According to LDA, Fe2Zr4As3 (Amm2) has a near-Fermi-level density of states (DOS, window half-width ≈ 0.4 eV) of 0.811 states/eV per atom, an electron spin polarization in an energy window around EF of -30.73 % and a maximum atom-resolved spin moment of 1.599 Bohr magnetons.
At the PBEsol level, NiThSi (I41md) shows a formation energy from the elements of -0.84 eV/atom.
According to HSE06, a (100) surface slab of In2ZnPd2 (thickness ≈ 10 Å, indices referred to the ordered cell) has a work function Φ of 4.43 eV.
At the AM05 level, a Pb_Sn center (7-fold site) in Sn4Pt3 (R-3m) (6.25% Pb doping) shows a near-Fermi-level density of states (DOS, window half-width ≈ 0.4 eV) of 0.339 states/eV per atom.
At the r²SCAN+SOC level, a Nb_Ti center in anti-rutile Ti2N (substituted fraction x = 1/16) shows a ΔE_sub of 0.69 eV.
At the DSH level, a neutral v_P center (site 2 of 2) in Al7P2As3Sb2 (R3m) (56-atom host supercell) (remark: doubtful) shows a calculated ε(lowest unoccupied) − ε(highest occupied) of 0.000 eV, a net spin magnetization integrated over the cell of 0.500 Bohr magnetons and a maximum atom-resolved spin moment of 0.045 Bohr magnetons.
At the PBE0 level, a Re_Ta center (site 2 of 2) in anosovite-type Ta3N5 (substituted fraction x = 1/18) (remark: doubtful) shows a calculated largest gap near EF of 1.818 eV.
According to HISS, the (100) surface plane of ordered Cd0.2Zn0.8S0.8Se0.2 (I-4m2) (film 3.9 angstroms in thickness) has a CBM depth below vacuum of 3.01 eV.